Compound; Case; Theory; Remark; Effective charge of a metal atom over its polar displacement [e]
monolayer Sn2SeTe in the SnS structure, Sn and Se on top, Sn and Te at the bottom; optimized from a polar starting geometry; r2SCAN+rVV10; not checked against measurements; 5.3
SnS-type PbGeSSe monolayer with an upper Ge–S sublayer and a lower Pb–Se sublayer; optimized from a polar starting geometry; DFT-PBEsol; not checked against measurements; 4.1
SnS-type SnGeSSe monolayer with an upper Ge–S sublayer and a lower Sn–Se sublayer; optimized from a polar starting geometry; r2SCAN+rVV10; not checked against measurements; 4.2